Calculated properties

[r²SCAN on r²SCAN+rVV10 geometries] the 180° domain wall on (010) in polar orthorhombic (Pca21) Hf0.964La0.018Ta0.018O2, with the tetragonal pattern reversed and the polar layers in register, which is locally Pbca, one random arrangement of 168 sites (remark: not checked against measurements): domain wall energy density = -19 mJ/m²